According to r2SCAN, an O atom (bonded to 1 In and 2 Ga; 2.78 Å from the defect) at interstitial H (charge +1; as a hydroxyl; nearest metals Ga at 2.3 Å, Zn at 2.5 Å, In at 2.6 Å, Ga at 2.8 Å and Zn at 3.4 Å) in amorphous InGaZnO4 of low density (5.24 g/cm³) (remark: not checked against measurements; a learned potential made the glass; includes a lasting rearrangement of the glass; without the cell's charged background, about 0.2 eV higher per unit of positive charge; with the core hole its sign may differ) has an initial-state chemical shift of the O 1s binding energy from its mean in the defect-free film of 0.46 eV and an O 1s binding energy shift in the initial-state approximation, relative to the same atom without the defect of 0.38 eV.